Computed values

rev-vdW-DF2 run on Ni(CH3CH(CH3)NCHCHNC(CH3)CH3)(iPr-dad) adsorbed on Ni/Si-terminated NiSi(111), iPr-dad: 1,4-diisopropyl-1,4-diazabutadiene finished: d_min(Ni–Si), adsorbate Ni to surface Si = 2.21 Å, d_min(Ni_ads-Ni_surf) = 2.74 Å, d_min(N–Ni), adsorbate N to surface Ni = 2.06 Å, d_min(N–Si), adsorbate N to surface Si = 1.76 Å, length of the longest C-C bond within the adsorbed species = 1.53 Å, r_max(C–N), adsorbate-internal bonds = 1.50 Å